First-principles data

Q: What does PBEsol give for diffusion of nitrogen-site phosphorus via nitrogen vacancies in β-Si3N4 (path: the lowest for long-range travel along one line, charge +1) (remark: not checked against measurements)?
A: The migration barrier is 4.47 eV.

Task: estimate the r2SCAN+rVV10 result for an inhibitor layer of aniline (bound by aniline → C6H6N* + H*, opening a bond of the surface) on silicon (100)-(2×1) surface in which every dimer carries one NH2 group and one hydrogen atom (NH2 always on the same side of the row) (1.18 nm² supercell, coverage of 0.8 molecules/nm²) (remark: this layer may not form).
Answer: mean length of the N-Si bonds to the surface 1.74 Å, mean Bader charge of a molecule's largest adsorbed fragment -0.81 e and change in the cell's dipole moment from the uninhibited surface (positive if its positive end points outward) 0.05 e Å

Q: What does DD-PBE0 give for F on O's site in amorphous In-Zn oxide (In:Zn = 2:1) (at an O site originally bonded to Zn at 1.90 Å, In at 2.05 Å, In at 2.08 Å, Fermi level at the conduction band minimum, against ½F2 and ½O2) (remark: a learned potential made the glass; not checked against measurements; one site in one model; the ion has left its site, so it's more like an interstitial near a neutral vacancy; includes a lasting rearrangement of the glass)?
A: The formation energy (charge -1) is 0.09 eV.

Task: estimate the a collision-limit estimate on PBE0-D3(BJ) result for the gas-phase reaction [V(OEt)4]2 → 2 V(OEt)4 (remark: not checked against measurements; a ground state's spin is unsure).
Answer: log10 of an upper bound on the high-pressure rate constant in s⁻¹ (200 °C) 10.7 and log10 of an upper bound on the high-pressure rate constant in s⁻¹ (300 °C) 12.6

Task: estimate the HSE06 result for a Hf_Si-H_i pair in alpha-quartz SiO2 in P3_221, no. 154 (total magnetic moment 1 μB for q = 0 and 0 μB for q = -1, metastable configuration at q = -1) (remark: one charge is never the lowest (negative U); such values missed their lab check).
Answer: relaxation energy (charge 0, from the geometry of charge -1) 1.96 eV and relaxation energy (charge -1, from the geometry of charge 0) 2.10 eV

Task: estimate the DD-PBE0 on HSE06 geometries result for N_i in AlN (charge +1, spin 1, about Cs symmetry, nucleus: Al with 4 N at 1.84 to 1.90 Å, 1.9 Å from the atom with the most spin) (remark: the isotropic part lacks core polarization).
Answer: isotropic ²⁷Al hyperfine coupling a 23.8 MHz and axial ²⁷Al hyperfine coupling b (A∥ = a + 2b) 4.59 MHz

Task: estimate the r2SCAN result for Co at the Ir(111)/3C-SiC(111) coincidence interface with Si-terminated SiC (0.77 nm² of interface per solute atom, surface cell ratio 4:3, relative rotation 30°, residual SiC strain 1.9% / 1.9%) (remark: not checked against measurements; an idealized interface, with no sites tried inside the SiC).
Answer: segregation energy from a substitutional site in bulk Ir (negative if bound) (most stable site) -0.24 eV

Task: estimate the r2SCAN result for Fe_Si in 3C-SiC (charge state +1, 1 unpaired electron).
Answer: on-site force constant of Fe (softest direction) 19.4 eV/Å², on-site force constant of Fe (intermediate direction) 19.4 eV/Å² and on-site force constant of Fe (stiffest direction) 24.4 eV/Å²

Task: estimate the PBEsol + dilute-defect thermodynamics result for Al5Mo in R-3c, no. 167 (off-stoichiometric, +0.2 at.% Al) (remark: the same calculation in r2SCAN missed its lab check on diffusion in compounds; a lower path may exist).
Answer: effective activation energy at 300 °C of diffusion by the Al interstitial, formation plus migration (along c) 4.73 eV and effective activation energy at 300 °C of diffusion by the Mo interstitial, formation plus migration (along c) 7.88 eV

Q: What does rev-vdW-DF2 give for the reaction SiCl3N(C(CH3)(NCH3))(CH3)* → SiCl2N(C(CH3)(NCH3))(CH3)* + Cl* on Ni/Si-terminated NiSi(111) (remark: this method missed its lab check)?
A: The energy of the transition state relative to the gas-phase reactant is -0.45 eV.

Task: estimate the r2SCAN+rVV10 result for Zr/1H-WS2 free-standing monolayer with one S2 double vacancy, both S atoms of a column removed (one Zr atom) (remark: this method missed its lab check).
Answer: binding energy (at its deepest site, against the free atom, positive if bound) 5.76 eV, energy relative to the free atom (at the transition state for passing through) -0.81 eV, energy relative to bulk Zr (at its deepest site) 0.20 eV, energy relative to bulk Zr (at the transition state for passing through) 5.15 eV, energy relative to an adatom on the pristine sheet (at its deepest site) -3.54 eV and energy relative to an adatom on the pristine sheet (at the transition state for passing through) 1.42 eV

Task: estimate the scalar-relativistic r2SCAN result for a pair of neutral He and Zn atoms in vacuum (lowest electronic state found, relative to the separated-atom limit) (remark: not checked against measurements).
Answer: interaction energy (0.25 Å apart) 791.4 eV, interaction energy (0.3 Å apart) 511.4 eV, interaction energy (0.35 Å apart) 345.9 eV, interaction energy (0.4 Å apart) 243.8 eV, interaction energy (0.45 Å apart) 178.1 eV and interaction energy (0.5 Å apart) 133.9 eV

Task: estimate the RPBE-D3//r2SCAN+rVV10 result for SiH4 on GaN(10-10) (F on every top Ga, H on every top N, one each) (molecular adsorption, coverage 1.01 nm⁻²) (remark: not checked against measurements).
Answer: adsorption energy (negative if bound) -0.29 eV

Task: estimate the PBEsol result for Sb substitution for Si at the (101) TB of C54 TiSi2 (solute coverage of one atom per 0.80 nm², a < b < c setting) (remark: not checked against measurements).
Answer: Rice-Wang change in the work of separation per solute atom (negative if embrittling) (solute at its most stable site on either fracture surface) -1.92 eV

Q: What does r2SCAN give for missing O atom near the interface of amorphous SiO2 with amorphous InGaZnO4, atomistic model 2 (0.5 Å into the amorphous InGaZnO4 from interface 1, total charge +2, reaction: H in the O vacancy + H on a nearby anion → the vacancy + H2) (remark: one path at one site in one model; the reactants have a lower arrangement; only H's modes are counted, with one too many at the saddle; not checked against measurements)?
A: The zero-point correction to the forward barrier (with hydrogen) is -0.118 eV, the zero-point correction to the forward barrier (with deuterium) is -0.084 eV, the zero-point correction to the reverse barrier (with hydrogen) is 0.056 eV, the zero-point correction to the reverse barrier (with deuterium) is 0.040 eV, the zero-point correction to the reaction energy (with hydrogen) is -0.174 eV and the zero-point correction to the reaction energy (with deuterium) is -0.123 eV.

Task: estimate the r2SCAN + T-matrix and Boltzmann transport result for Gd_Mg in MgO (N_defect = 1e20 cm^-3, charge state +1, free-carrier scattering omitted) (remark: this method missed its lab check on dopants that give free carriers; the defect's scattering is probably a little low).
Answer: reduction of the lattice thermal conductivity at 300 K 33 % and added thermal resistivity at 300 K 9.3 m K/kW